Task: estimate the r2SCAN result for Ta4SiP (P4/mcc).
Answer: unscreened Drude plasma energy 3.93 eV, lowest bare plasma energy over all polarisations 3.76 eV, energy of the lowest plasmon mode 21.54 eV, total solar absorptance of an opaque surface 44 %, daylight transmission at 10 nm thickness 20 % and hyperbolic bandwidth 0.00 eV

Task: estimate the r2SCAN result for KNO2 (P21/c).
Answer: distance to the convex hull 16 meV atom⁻¹, atomisation energy per atom 3.81 eV atom⁻¹ and mass density 2.01 g/cm^3
As measured, KNO2 (monoclinic, Cm) has a density of 1.915 g/cm³.

Q: What does r²SCAN+rVV10 give for AlPSe2S2 (#16)?
A: The band gap pressure coefficient is -6.1 meV/GPa, the computed ∂E_g/∂(ln V) is 0.06 eV, the computed rate of change of the minimum vertical gap with the natural logarithm of volume is 0.33 eV and the K is 10.3 GPa.

Task: estimate the r2SCAN result for intermetallic TaPd4In (#12).
Answer: second-order elastic constant C46 -17.1 GPa

Q: What does r²SCAN+U give for NiSc2NpO8 (nickel scandium neptunium oxide) (#12)?
A: The J_s is 0.081 T.

Task: estimate the r²SCAN+rVV10 shifted to the HSE06 gap result for C12H10F3N3O (P-1).
Answer: energy at which direct absorption first reaches 1 per micrometre 4.73 eV, computed onset–gap separation (E_onset − E_gap) 0.00 eV, energy at which direct absorption first reaches 10 per micrometre 4.83 eV, direct optical absorption coefficient α at λ = 589 nm 0.00 per μm and ideal solar cell efficiency for a 0.5 μm thick absorber with direct absorption only 0.0 %

Task: estimate the r²SCAN+rVV10 result for C10H6CrO5 (#2).
Answer: second-order elastic constant C24 -1.8 GPa, second-order elastic constant C25 2.2 GPa, second-order elastic constant C26 2.3 GPa, second-order elastic constant C34 -2.1 GPa, second-order elastic constant C35 -1.1 GPa and second-order elastic constant C36 -0.9 GPa

Q: What does r²SCAN+U shifted to the HSE06 gap give for MnMoF6 (P-1)?
A: The n(589 nm) at 39° from the b axis is 1.59, the principal refractive index at 589 nm (32° from a) is 1.63 and the n(589 nm) at 41° from c is 1.79.

Q: What does r2SCAN give for SrB4O6F2 (#2)?
A: The conduction-band density-of-states effective mass is 0.65 m_e, the effective density of states for electrons at room temperature is 1.3e+19 per cm³, the energy separation between the two lowest conduction bands is 1.46 eV, the hole effective mass is 18 m_e, the hole DOS mass m_dh is 19 m_e and the effective density of states in the valence band at room temperature is 2.1e+21 per cm³.

Task: estimate the HSE06 result for C18H16B2F8N4 (#2).
Answer: computed energy band gap 2.83 eV

Task: estimate the r2SCAN result for intermetallic Ba2Ag3AlSn4 (#115).
Answer: Re ε_r at 633 nm wavelength 4.5 and imaginary part of the relative permittivity at 633 nm 15

Task: estimate the r2SCAN result for Al3Ag2IrZrHf2 (#38).
Answer: hyperbolic bandwidth 0.00 eV and mean interband ε″ (800–2500 nm) 29

Q: What does r²SCAN+rVV10 give for ZrNI (R-3m)?
A: The principal EFG component V_zz at the Zr site is 0.57 ×10²¹ V/m², the (V_xx − V_yy)/V_zz at the Zr site is 0.00, the magnitude of the Zr quadrupole coupling constant is 2.42 MHz, the position of the highest-frequency peak in the zirconium NQR spectrum is 0.725 MHz, the principal EFG component V_zz at the N site is -1.28 ×10²¹ V/m² and the (V_xx − V_yy)/V_zz at the N site is 0.00.

Task: estimate the r2SCAN result for sodium copper trifluoride (#14).
Answer: computed smallest valence-to-conduction band separation at the same k-point 0.98 eV

Task: estimate the r2SCAN result for Cd5PoS4 (#119).
Answer: r2SCAN-calculated gap in the absence of spin-orbit effects 0.21 eV

Q: What does r²SCAN+rVV10 give for EuYbInS4 (europium ytterbium indium sulfide) (#62)?
A: The magnitude of m_s(Eu) with SOC is 6.52 μ_B, the magnitude of m_s(Yb) with SOC is 0.46 μ_B and the total m_s (with SOC) is 6.09 μB per formula unit.

Q: What does r2SCAN give for Ti8Bi2Te (titanium bismuth telluride) (#12)?
A: The second-order elastic constant C11 is 182 GPa, the second-order elastic constant C12 is 63.0 GPa, the second-order elastic constant C13 is 51.1 GPa, the second-order elastic constant C22 is 192 GPa, the second-order elastic constant C23 is 75.8 GPa and the second-order elastic constant C33 is 164 GPa.

Q: What does r2SCAN give for intermetallic FeBi2 (#140)?
A: The ΔH_f is 0.36 eV atom⁻¹.

Q: What does r2SCAN give for intermetallic YHfCu (#139)?
A: The mean interband ε″ (800–2500 nm) is 35.

Q: What does r2SCAN give for ScZrCoGe2 (scandium zirconium cobalt germanide) (#12)?
A: The plasma frequency is 2.15 eV, the rms band velocity at the Fermi level is 2.76 ×10⁵ m/s, the ρ_0λ product is 31.5 ×10⁻¹⁶ Ω m², the minimum plasma energy ħω_p is 1.69 eV, the plasma frequency along the direction where it is highest is 2.71 eV and the ρ_0λ along the best axis is 21.6 ×10⁻¹⁶ Ω m².

Task: estimate the r²SCAN+rVV10 result for MgF2·2H2O (#12).
Answer: closest O–H contact distance 0.98 angstrom, closest H–F contact distance 1.73 angstrom and closest Mg–F contact distance 1.98 angstrom

Task: estimate the r2SCAN result for Cs2KAg2F7 (I4/mmm).
Answer: reflectance trough wavelength 450 nm and dip reflectivity R_dip 0.0 %

Q: What does r²SCAN+rVV10 give for In2Ag2GeSe6 (#9)?
A: The conduction-band density-of-states effective mass is 0.18 m_e, the effective density of states for electrons at room temperature is 1.9e+18 per cm³, the energy separation between the two lowest conduction bands is 0.58 eV, the hole effective mass is 1.2 m_e, the hole DOS mass m_dh is 1.2 m_e and the effective density of states in the valence band at room temperature is 3.4e+19 per cm³.

Task: estimate the r2SCAN result for Cu2(CH4N2S)(CN)2 (#4).
Answer: mean atoms-in-molecules (AIM) charge on Cu 0.66 e, mean atoms-in-molecules (AIM) charge on C 0.87 e, mean atoms-in-molecules (AIM) charge on N -1.39 e, mean atoms-in-molecules (AIM) charge on H 0.48 e and mean atoms-in-molecules (AIM) charge on S -0.25 e

Q: What does r²SCAN+rVV10 give for Tl2PbPuBr8 (thallium lead plutonium bromide) (#10)?
A: The distance to the convex hull is 80 meV atom⁻¹, the atomisation energy per atom is 3.14 eV atom⁻¹, the mass density is 5.57 g/cm^3 and the ΔE_f with SOC is -1.151 eV atom⁻¹.

Q: What does r2SCAN give for intermetallic YCu2Zn3 (#191)?
A: The principal EFG component V_zz at the Y site is 3.69 ×10²¹ V/m², the (V_xx − V_yy)/V_zz at the Y site is 0.00, the principal EFG component V_zz at the Cu site is -2.11 ×10²¹ V/m², the (V_xx − V_yy)/V_zz at the Cu site is 0.00, the magnitude of the Cu quadrupole coupling constant is 11.2 MHz and the position of the highest-frequency peak in the copper NQR spectrum is 5.62 MHz.

Q: What does r2SCAN give for intermetallic AgGa5Sn (#123)?
A: The N(E_F) with SOC is 0.42 per eV per atom.

Task: estimate the r2SCAN result for 119Sn Mössbauer spectroscopy of intermetallic NbFeSn (#216).
Answer: Sn isomer shift relative to CaSnO3 or SnO2 1.47 mm/s and Sn Mössbauer ΔE_Q 0.00 mm/s

Task: estimate the r²SCAN+U result for Mg30CoCrO32 (P4/mmm).
Answer: conduction-band effective mass 42.00 m_e

Q: What does r²SCAN shifted to the HSE06 gap give for perovskite strontium hafnium sulfide?
A: The n_a(589 nm) is 2.68, the refractive index along the b axis at 589 nm is 2.89 and the n (E ∥ c, λ = 589 nm) is 2.70.

Task: estimate the r2SCAN result for CaLaC4 (calcium lanthanum carbide) (#12).
Answer: volume per atom 16.5 Å³ per atom

Task: estimate the HSE06 result for ScTe3 (scandium telluride) (#11).
Answer: computed energy band gap 0.00 eV